Computed values

Compound & Symmetry & System & Functional & Bulk modulus K [GPa] & experiment \\
\hline
Li$_2$AgAl & F$\bar{4}$3m & - & DFT (r2SCAN) & 54 & - \\
CsAu & P6$_3$/mmc & - & r²SCAN+rVV10 & 23 & - \\
scheelite-type KReO$_4$ & - & - & r²SCAN+rVV10 & 30 & bulk modulus = 18 GPa \\
Pd2Sb & P21/m & no spin & DFT (r2SCAN) & 129 & - \\
Cs$_2$MgFe(CN)$_6$ & Fm$\bar{3}$m & spin-restricted & r²SCAN+rVV10 & 58 & - \\
LaB$_3$O$_6$ & P2$_1$ & - & DFT (r2SCAN) & 163 & - \\
Na2LiBe3As3 & R3m & - & r²SCAN+rVV10 & 49 & - \\
Ru5IrSi4 & P4mm & no spin & DFT (PBE) & 264 & - \\
Be$_4$NpN$_4$ & I4/m & - & DFT (r2SCAN) & 215 & - \\
TaNiB & Pnma & - & DFT (r2SCAN) & 291 & - \\
LiScPb & P6$_3$/mmc & - & DFT (r2SCAN) & 57 & - \\
NbSiAs & P4/nmm & - & DFT (PBE) & 152 & - \\
CsTaF$_6$ & Fm$\bar{3}$m & - & DFT (r2SCAN) & 11 & - \\
CaYb4O5 & I4/m & no spin & DFT (r2SCAN) & 128 & - \\
RhBi2 & P21/c & - & DFT (r2SCAN) & 92 & - \\
ZrCuSiAs-type LaZnAsO & - & - & DFT (r2SCAN) & 75 & - \\